Computed values

Within DD-RSH-CAM, B$_\text{i}$ in B1 MgO (remark: a lower state may be missing; this method missed its lab check) is found to have a q$_{max}$ (stable charge states) of 3 e. A Zn atom (bonded to 4 O at 1.90 to 2.01 Å) in amorphous multicomponent oxide with In, Ga and Zn cations in a mole ratio of 5:1:3 (pristine structure from quench run 2) was studied in HSE06 on r2SCAN geometries (remark: such values missed their lab check; a learned potential made the glass), where its C_Q(⁶⁷Zn) equals 17.2 MHz. the gas-phase ion-pair formation e⁻ + C2H5F → C2H5⁺ + F⁻ + e⁻ (parent molecule: fluoroethane) was studied in B2GP-PLYP-D3(BJ)//ωB97X-D3(BJ) (remark: not checked against measurements), where its thermodynamic threshold (T = 0 K) equals 9.46 eV. Within r2SCAN ΔSCF on HSE06 geometries, an Al atom (bonded to 3 O at 1.78 to 1.88 Å and 1 N at 1.89 Å; 3.5 Å from the defect's centre; 0.9 Å into the amorphous Al2O3 from the interface at the N face (000-1) of Al0.25Ga0.75N) at an O vacancy (charge +2; 2.9 Å into the amorphous Al2O3 from the interface at the N face (000-1) of Al0.25Ga0.75N) in a stack of Al$_{2}$O$_{3}$/Al$_{0.25}$Ga$_{0.75}$N(0001) stack (remark: atoms' shifts narrowly missed their lab check; one small model of the interface; the glass has partly ordered; includes a wider rearrangement of the stack; atoms move off their sites; the frozen core made Al's shifts 12% off in test molecules) is found to have an Al 2p chemical shift relative to the same atom in the absence of the defect of 1.55 eV. Within r2SCAN+rVV10, GaN(0001) with every outermost Ga singly capped (OH:H$_{2}$O = 3:1), following OH → F ligand exchange at 5.7 nm⁻² (1.05 nm² supercell) (remark: the polar slab has an unscreened field; the starting surface has a lower form) is found to have a pre-modification mean Bader charge of surface Ga that becomes bonded to 1 added F of 1.74 e, an average Bader charge on surface Ga atoms with 1 added F, after surface modification of 1.78 e, an average initial length of the Ga–N back bonds left unbroken by the modification, for surface Ga atoms that bond to 1 added F of 1.943 Å and a mean bond distance from surface Ga carrying 1 added F to its back-bonded N neighbours, intact bonds, after modification of 1.939 Å. A Zn atom (bonded to 4 O; 3.52 Å from the defect) at an O vacancy holding one H (charge +1; as H on metal; the missing O was bonded to 2 In and 2 Zn; nearest metals Zn at 2.0 Å, Zn at 2.1 Å, In at 2.1 Å, In at 2.4 Å and Zn at 3.4 Å) in a-InZnO (In:Zn = 1:2) was studied in LAK on r2SCAN geometries (remark: such values missed their lab check; a learned potential made the glass), where its C_Q(⁶⁷Zn) equals -16.7 MHz. The reaction CH3* + H* → CH4(g) (recombinative desorption) at an atom of a step's edge and a top atom bonded to it (Si-CH3 and C-H) on otherwise H-covered 4H-SiC(000-1) with bilayer steps (2.62 nm² cell) was studied in transition-state theory on rev-vdW-DF2//r2SCAN+rVV10 (remark: r2SCAN+rVV10 missed its lab check on barriers), where its log10 of the rate coefficient for crossing the barrier, in s⁻¹, at 1100 °C equals 1.9, its log10 of the rate coefficient for crossing the barrier, in s⁻¹, at 1350 °C equals 3.7 and its log10 of the rate coefficient for crossing the barrier, in s⁻¹, at 1600 °C equals 5.1. Within one-shot HSE06 on r2SCAN+rVV10 orbitals and geometries, a freestanding (001)-oriented ZrO$_{2}$ thin film 4 cation layers thick, cut from the ferroelectric orthorhombic Pca2_1 phase (c as the polar axis, each termination takes up 2 H$_{2}$O per cell of area 27 Å², terminations named for their as-cleaved polarity) (remark: not checked against measurements) is found to have a bulk energy difference ΔE, parent phase minus monoclinic (P21/c) phase of 62.4 meV per cation. Al at the (20-21)[1-210] symmetric tilt grain boundary in hcp Ru (substituting on the most open Ru site, one solute atom per 0.72 nm²) was studied in DFT (r2SCAN) (remark: this method missed its lab check), where its solute segregation energy, referenced to a substitutional site in bulk Ru (negative values favour segregation) equals -0.61 eV. MoCl5 adsorbed on a full inhibitor layer of bis(dimethylamino)dimethylsilane (bound by SiMe2(NMe2)2 + H* → SiC4H12N* + C2H7N; 2.1 per nm²) on amorphous SiO2 with 4.1 OH per nm² (1.45 nm² cell) was studied in transition-state theory on optB88-vdW//r2SCAN+rVV10 (remark: not checked against measurements; one patch of a glass that a learned potential made; the slab has a lower form; with estimated vibrations), where its Arrhenius E$_{a}$ for molecular desorption at 400 °C equals 1.00 eV, its base-10 logarithm of the rate constant for desorption of the intact molecule in s⁻¹ at 250 °C equals 8.5, its base-10 logarithm of the rate constant for desorption of the intact molecule in s⁻¹ at 400 °C equals 10.7 and its base-10 logarithm of the rate constant for desorption of the intact molecule in s⁻¹ at 550 °C equals 12.1. N on O's site in amorphous InGaZnO4 (cooled at 3 K/ps) (at an O site originally bonded to Ga at 1.88 Å, Zn at 2.02 Å, Zn at 2.10 Å, In at 2.29 Å) was studied in DFT (r2SCAN) (remark: a learned potential made the glass; not checked against measurements, and a related check on crystals missed; a single hole may be bound too weakly; one site in one model; includes a lasting rearrangement of the glass), where its donor ionization energy (+/0) equals 0.16 eV and its ε(+/0) − E$_{v}$ equals 1.31 eV. Within DFT (r2SCAN), the Al$_\text{C}$–Va$_\text{C}$ complex in C (Fd$\bar{3}$m) (lowest formation energy configuration for each q) is found to have an ε(-/2-) − E$_{v}$ of 2.44 eV, a d(E$_{T}$ − E$_{V}$)/dp, -1/-2 level of 1 meV/GPa and a linear pressure coefficient of E$_{CBM}$ − ε(-1/-2) of 4 meV/GPa. the reaction Al(C2H5)Cl2* → AlCl2* + C2H5* on Al/Ni-terminated NiAl(110) was studied in harmonic transition-state theory on RPBE//rev-vdW-DF2, where its log₁₀ of the forward rate constant k$_{f}$ (s⁻¹) at 200 °C equals 4.7, its log₁₀ of the forward rate constant k$_{f}$ (s⁻¹) at 300 °C equals 6.0, its log₁₀ of the forward rate constant k$_{f}$ (s⁻¹) at 400 °C equals 6.9, its log10(k$_{rev}$/s⁻¹) at 300 °C, per site at unit coverages equals 9.2 and its log10 of the reaction probability per gas-surface collision at 300 °C equals -6.7. Within r2SCAN+rVV10, the reaction O-SiMe2(NMe2)* + H2O → O-SiMe2(OH)* + HNMe2 (co-reactant's ligand exchange; following O-H* + SiMe2(NMe2)2 → O-SiMe2(NMe2)* + HNMe2; the grafted Si is bonded to one O of the surface) on hydroxylated monoclinic-phase HfO$_{2}$ ($\bar{1}$11), OH site density 2.3 per nm² terminal plus 2.3 per nm² bridging (1.31 nm² supercell) (remark: not checked against measurements) is found to have a reactant adsorption energy (negative if bound) of -1.31 eV, an E$_{rxn}$ (separated products vs. separated reactants) of 0.39 eV, an overall reaction energy at the best site found, separated reactants to separated products of -0.61 eV, a reaction energy to the adsorbed product state, referenced to the separated reactants, before desorption of -1.12 eV and an E$_{des}$ of the gaseous product of 1.51 eV. Within DFT (r2SCAN), O$_\text{N}$ in N$_{2}$OSi$_{2}$ (Cmc2$_{1}$) (net charge +1 e) (remark: such values missed their lab check; the frozen core may make Si's shifts 10 to 20% too large) is found to have a Si 2p ΔBE (initial state, defective minus perfect crystal, 3-atom average at 1.8 Å from the defect center) of 1.52 eV, a Si 2p ΔBE (initial state, defective minus perfect crystal, 2-atom average at 3.2 Å from the defect center) of 0.70 eV and an initial-state Si 2p core-level shift ΔE$_{B}$ with respect to the perfect crystal for the atom at 3.5 Å from the defect centre of 0.69 eV. Within DFT (r2SCAN), a free-standing 1.1 nm thick (100) film of Mo (Im-3m) (7 atomic layers, with 10.1 F atoms/nm² adsorbed in an ordered layer on the top face, 300 K, current along [011]) (remark: not checked against measurements; its moments are unsure; a lower magnetic state may have been missed; for the clean film: magnetic here, unlike the bulk, perhaps spuriously; for the clean film: functionals differ widely on its moments) is found to have a ballistic conductance normalised by that of the bare film for the same transport direction of 0.903. trigonal Ge$_{2}$Sr (at the r2SCAN equilibrium geometry) was studied in LAK + Boltzmann transport with a constant mean free path (remark: the same calculation in r2SCAN missed its lab check; the mean Hall coefficient's sign depends on the scattering that is assumed; so anisotropic that a polycrystal's value can lie far from the mean), where its ordinary Hall coefficient for B ∥ a and ω$_{cτ}$ ≪ 1 at 295 K (R$_{H}$ < 0 for electrons) equals -8.16 ×10⁻¹⁰ m³/C, its low-field ordinary R$_{H}$ (295 K, H ∥ c) equals -42.3 ×10⁻¹⁰ m³/C and its orientationally averaged weak-field ordinary Hall coefficient at 295 K equals -19.5 ×10⁻¹⁰ m³/C. Sb diffusion within the Σ5 symmetric tilt grain boundary with (310) boundary plane and [001] tilt axis in fcc Cu was studied in RPBE (remark: the same calculation in r2SCAN missed its lab check), where its E$_{m}$ of the Sb–vacancy complex on Cu sites, ∥ [001] equals 0.99 eV, its Sb interstitial(cy) migration barrier along [001] equals 0.92 eV and its Sb interstitial(cy) migration barrier along [1$\bar{3}$0] equals 1.01 eV. the H-transfer step from adsorbed CH$_{2}$OH to the Pt(111) surface, CH$_{2}$OH* → HCHO* + H* was studied in harmonic transition-state theory on rev-vdW-DF2 (remark: this method missed its lab check on barriers), where its log₁₀ of the forward rate constant k$_{f}$ (s⁻¹) at 200 °C equals 5.5, its log₁₀ of the forward rate constant k$_{f}$ (s⁻¹) at 300 °C equals 6.6, its log₁₀ of the forward rate constant k$_{f}$ (s⁻¹) at 400 °C equals 7.4 and its log10(k$_{rev}$/s⁻¹) at 300 °C, per site at unit coverages equals 9.6. Within CCSD(T)//ωB97X-D3(BJ), the gas-phase dissociative ionization e⁻ + InMeF → InF⁺ + CH3 + 2 e⁻ (remark: not checked against measurements) is found to have a thermodynamic threshold (T = 0 K) of 10.51 eV. polar orthorhombic (Pca21) Hf0.5Zr0.5O2 ((001) film at -1% biaxial strain, one quasi-random Hf16Zr16O64 cell, uniform polarization reversal through the tetragonal structure) was studied in r2SCAN+rVV10 (remark: this method missed its lab check; real films switch at far lower fields), where its intrinsic coercive field from the maximum slope of the switching path, forward equals 15.4 MV/cm and its backward intrinsic coercive field (maximum-slope estimate from the switching path) equals 15.4 MV/cm. a Si dangling bond (backed by two N and one O) with added H near the interface of Si2N2O on Si(001) (d$_{int}$ = 3.5 Å (in a-Si$_{2}$N$_{2}$O, from interface #1)) was studied in HISS (remark: one site in one model; a lower structure may be missing; not checked against measurements), where its dissociation energy for release of a free H atom, defect charge q = 0 in both initial and final states equals 4.16 eV, its binding energy E$_{b}$ with respect to a free H atom (E$_{F}$ at the Si VBM, E$_{b}$ > 0 if bound) equals 4.16 eV, its BE relative to gas-phase atomic H (E$_{F}$ = (E$_{C}$ + E$_{V}$)/2 of Si, positive = favorable binding) equals 4.16 eV and its binding energy relative to an isolated H atom with the Fermi level at the Si conduction band minimum (positive = bound) equals 4.16 eV. Within DFT (r2SCAN), a Zn atom (bonded to 4 O; 3.82 Å from the defect) at an O vacancy (charge 0; the missing O was bonded to 2 In, 1 Ga and 1 Zn; nearest metals In at 1.5 Å, In at 1.7 Å, Ga at 2.3 Å, Zn at 2.9 Å and Ga at 3.4 Å) in amorphous multicomponent oxide with In, Ga and Zn cations in a mole ratio of 3:1:2 (remark: such values missed their lab check; a learned potential made the glass; includes a lasting rearrangement of the glass) is found to have a C_Q(⁶⁷Zn) of -20.7 MHz and an asymmetry parameter η of the electric field gradient tensor of 0.70. Within HSE06-D3//r2SCAN+rVV10, NH$_{2}$ adsorbed on a freestanding MoS$_{2}$ monolayer with one S vacancy per 16 top-layer S sites (molecularly adsorbed at 0.72 per nm²) (remark: not checked against measurements) is found to have a ΔE$_{ads}$ (negative means binding) of -3.49 eV.